Fe3La4O12 (space group P-1) was studied in r²SCAN, where its density equals 6.38 g/cm³, its energy above competing phases equals -24 meV/atom and its cohesive energy equals 6.08 eV/atom.
RbCu3O2 (space group P-3m1) was studied in GGA-PBE, where its formation energy equals -0.71 eV per atom.
CdFe2F6 (space group C2/c) was studied in r²SCAN, where its density equals 5.42 g/cm³, its energy above competing phases equals 75 meV/atom and its cohesive energy equals 4.08 eV/atom.
Within r²SCAN, cesium cyanate (space group Ima2) is found to have a density of 3.40 g/cm³, an energy above competing phases of -26 meV/atom and a cohesive energy of 5.07 eV/atom.